DFT results

When the gas-phase dissociative ionization e⁻ + Si(nPr)F2 → Si(nPr)F + F⁺ + 2 e⁻ is calculated with ωB97M-V//ωB97X-D3(BJ) (remark: not checked against measurements), the thermochemical threshold at 0 K is 22.46 eV.
When electron attachment to an isolated SeO(OH)₂ molecule with dissociation into neutral SeO(OH) and the OH⁻ anion is calculated with B2GP-PLYP-D3(BJ)//ωB97X-D3(BJ) (remark: not checked against measurements), the thermochemical threshold at 0 K is 1.06 eV.
When the gas-phase dissociative ionization e⁻ + Mo(OH)4 → Mo(OH)3⁺ + OH + 2 e⁻ is calculated with ωB97M-V//ωB97X-D3(BJ) (remark: not checked against measurements; a ground state's spin is unsure), the thermochemical threshold at 0 K is 11.09 eV.
When the gas-phase dissociative ionization e⁻ + GeCl2(OtBu) → GeCl2 + OtBu⁺ (rearranged) + 2 e⁻ is calculated with ωB97M-V//ωB97X-D3(BJ) (remark: not checked against measurements), the thermochemical threshold at 0 K is 7.53 eV.
We ran ωB97M-V//ωB97X-D3(BJ) on the gas-phase dissociative electron attachment e⁻ + Si(iPr)F2 → SiF2⁻ + iPr (remark: not checked against measurements) and found that its thermochemical threshold at 0 K is 1.10 eV.
When the gas-phase dissociative electron attachment e⁻ + LaCl2(SH) → LaCl2⁻ + SH is calculated with PBE0-D3(BJ)//ωB97X-D3(BJ) (remark: not checked against measurements), the thermochemical threshold at 0 K is 2.81 eV.
We ran PBE0-D3(BJ)//ωB97X-D3(BJ) on the gas-phase dissociative ionization e⁻ + HfCl4(NCMe) → HfCl4⁺ + MeCN + 2 e⁻ (NCMe: acetonitrile) (remark: not checked against measurements) and found that its thermochemical threshold at 0 K is 11.96 eV.
We ran ωB97M-V//ωB97X-D3(BJ) on the gas-phase dissociative electron attachment e⁻ + SnMe2Et → SnMe2⁻ + C2H5 (remark: not checked against measurements) and found that its thermochemical threshold at 0 K is 0.76 eV.
We ran B2GP-PLYP-D3(BJ)//ωB97X-D3(BJ) on the gas-phase dissociative electron attachment e⁻ + AlCl(OMe) → Al(OMe) + Cl⁻ (remark: not checked against measurements) and found that its thermochemical threshold at 0 K is -0.53 eV.
We ran CCSD(T)//ωB97X-D3(BJ) on O atom elimination from SnOI₂ upon gas-phase electron capture to leave the SnI₂⁻ anion (remark: not checked against measurements) and found that its thermochemical threshold at 0 K is 0.76 eV.
When the gas-phase dissociative ionization e⁻ + EtCOMe → CH3C(O)CH2 + CH3⁺ + 2 e⁻ (parent molecule: 2-butanone) is calculated with ωB97M-V//ωB97X-D3(BJ), the thermochemical threshold at 0 K is 13.32 eV.
When the gas-phase dissociative electron attachment e⁻ + SiH3(CH2Ph) → SiH3⁻ + CH2Ph is calculated with ωB97M-V//ωB97X-D3(BJ) (remark: not checked against measurements), the thermochemical threshold at 0 K is 1.81 eV.
When the gas-phase dissociative electron attachment e⁻ + ClNO → NCl⁻ + O is calculated with r2SCAN-D4//ωB97X-D3(BJ) (remark: not checked against measurements), the thermochemical threshold at 0 K is 4.80 eV.
We ran CCSD(T)//ωB97X-D3(BJ) on the gas-phase dissociative electron attachment e⁻ + SnCl(NMe2) → Sn(NMe2) + Cl⁻ (remark: not checked against measurements) and found that its thermochemical threshold at 0 K is 0.58 eV.
When the gas-phase ion-pair formation e⁻ + SiMe2(OH) → SiMe(OH)⁺ + CH3⁻ + e⁻ is calculated with ωB97M-V//ωB97X-D3(BJ) (remark: not checked against measurements), the thermochemical threshold at 0 K is 10.22 eV.
When the PF₃⁺ + Mo(CO)₅ + 2e⁻ fragmentation channel of gas-phase Mo(CO)₅(PF₃) under electron impact is calculated with ωB97M-V//ωB97X-D3(BJ) (remark: not checked against measurements), the thermochemical threshold at 0 K is 12.99 eV.
We ran B2GP-PLYP-D3(BJ)//ωB97X-D3(BJ) on electron-impact dissociative attachment of HNO₃ gas forming HONO and O⁻ (parent molecule: nitric acid) (remark: not checked against measurements) and found that its thermochemical threshold at 0 K is 1.73 eV.
When the polar dissociation of an isolated V(O)H₃ molecule by electron impact to isomerized VH₃⁺ and O⁻ is calculated with r2SCAN-D4//ωB97X-D3(BJ) (remark: not checked against measurements), the thermochemical threshold at 0 K is 12.18 eV.
We ran ωB97M-V//ωB97X-D3(BJ) on electron-impact dissociative attachment of CrOBr₃ gas forming CrOBr₂ and Br⁻ (remark: not checked against measurements; unsure, as CCSD(T) disagrees) and found that its thermochemical threshold at 0 K is -1.89 eV.
We ran CCSD(T)//ωB97X-D3(BJ) on the gas-phase ion-pair formation e⁻ + ZnMe(iPr) → ZnMe⁻ + iPr⁺ + e⁻ (remark: not checked against measurements) and found that its thermochemical threshold at 0 K is 9.40 eV.
We ran B2GP-PLYP-D3(BJ)//ωB97X-D3(BJ) on electron attachment to an isolated C₂F₃Cl molecule with dissociation into neutral CFCl and the CF₂⁻ anion (parent molecule: chlorotrifluoroethylene) (remark: not checked against measurements) and found that its thermochemical threshold at 0 K is 3.37 eV.
We ran B2GP-PLYP-D3(BJ)//ωB97X-D3(BJ) on the gas-phase dissociative ionization e⁻ + Ni(NMe2)2 → Ni(NMe2) + NMe2⁺ + 2 e⁻ (remark: not checked against measurements; a ground state's spin is unsure; spin-contaminated; an electronic state is unsure; the ion is taken intact, though it has a lower isomer) and found that its thermochemical threshold at 0 K is 12.11 eV.
When the gas-phase dissociative electron attachment e⁻ + Mo(NtBu)Cl → Mo(NtBu) + Cl⁻ is calculated with r2SCAN-D4//ωB97X-D3(BJ) (remark: not checked against measurements; a ground state's spin is unsure), the thermochemical threshold at 0 K is 1.89 eV.
We ran B2GP-PLYP-D3(BJ)//ωB97X-D3(BJ) on electron-impact dissociative attachment of SiF₃(OCH₂CF₃) gas forming SiF₂(OCH₂CF₃) and F⁻ (remark: not checked against measurements) and found that its thermochemical threshold at 0 K is 3.58 eV.
We ran r2SCAN-D4//ωB97X-D3(BJ) on dissociative ionization of gaseous SiHCl₂Br into SiCl₂Br + H⁺ + 2 e⁻ by electron impact (remark: not checked against measurements) and found that its thermochemical threshold at 0 K is 17.23 eV.
We ran PBE0-D3(BJ)//ωB97X-D3(BJ) on the gas-phase ion-pair formation e⁻ + SiMe3(dmae) → SiMe2(dmae)⁺ + CH3⁻ + e⁻ (dmae: 2-dimethylaminoethoxo) (remark: not checked against measurements) and found that its thermochemical threshold at 0 K is 7.73 eV.
When ion-pair production in the gas phase (e + NbF₅(PH₃) → PH₃⁺ + NbF₅⁻ + e) is calculated with PBE0-D3(BJ)//ωB97X-D3(BJ) (remark: not checked against measurements), the thermochemical threshold at 0 K is 8.41 eV.
We ran B2GP-PLYP-D3(BJ)//ωB97X-D3(BJ) on the gas-phase dissociative ionization e⁻ + TaCl4I → TaCl3I⁺ + Cl + 2 e⁻ (remark: not checked against measurements) and found that its thermochemical threshold at 0 K is 10.53 eV.
When the gas-phase dissociative ionization e⁻ + BBr3(SMe2) → BBr2(SMe2)⁺ + Br + 2 e⁻ is calculated with B2GP-PLYP-D3(BJ)//ωB97X-D3(BJ) (remark: not checked against measurements), the thermochemical threshold at 0 K is 9.52 eV.
When the gas-phase dissociative ionization e⁻ + BH3(NH3) → BH2(NH3)⁺ + H + 2 e⁻ is calculated with ωB97M-V//ωB97X-D3(BJ) (remark: not checked against measurements), the thermochemical threshold at 0 K is 9.92 eV.
When the gas-phase dissociative electron attachment e⁻ + PEt3 → PEt2 + C2H5⁻ is calculated with CCSD(T)//ωB97X-D3(BJ) (remark: not checked against measurements), the thermochemical threshold at 0 K is 3.25 eV.
We ran PBE0-D3(BJ)//ωB97X-D3(BJ) on the gas-phase dissociative ionization e⁻ + GaMe(NMe3) → Ga(NMe3) + CH3⁺ + 2 e⁻ (remark: not checked against measurements) and found that its thermochemical threshold at 0 K is 12.53 eV.